Simulation summary

formula; space group; case; functional; remark; result
rhombohedral LiVS2 (lithium vanadium disulfide); R3m, No. 160; temperature: 300; HSE06 hybrid DFT; without scattering by spins; "lattice thermal conductivity in its best direction at 300 K by the Boltzmann equation in HSE06 11.14 W/(m K); mean lattice thermal conductivity with one isotope of each element at 300 K by the Boltzmann equation in HSE06 8.18 W/(m K); lattice thermal conductivity along a at 300 K by the Boltzmann equation in HSE06 11.14 W/(m K); lattice thermal conductivity along b at 300 K by the Boltzmann equation in HSE06 11.14 W/(m K); lattice thermal conductivity along c at 300 K by the Boltzmann equation in HSE06 1.98 W/(m K)"
rhombohedral RhScSe3; R3c, No. 161; temperature: 600, bands: hse06, doping: 21; Boltzmann transport with scattering in proportion to the density of states (r2SCAN's bands fitted to HSE06's, with spin-orbit coupling); -; "Seebeck coefficient with 10²¹ electrons per cm³ at 600 K, with scattering in proportion to the density of states -53 μV/K; Seebeck coefficient with 10²¹ holes per cm³ at 600 K, with scattering in proportion to the density of states -10 μV/K"